Simulation summary

DFT (r2SCAN) gives CaAs₂O₆ (space group P3̄1m) a gap slope with pressure of 56.7 meV/GPa, a calculated gap slope with log volume of -6.91 eV, a calculated least direct gap slope with log volume of -7.36 eV and a hydrostatic bulk modulus of 122 GPa.
r2SCAN+U predicts that Rb2UBr4Cl2 (space group C2/m) has a hole mass (along b) of 3.5 m_e, a hole mass (along a) of 6.8 m_e and a hole mass (normal to the ab plane) of 13 m_e.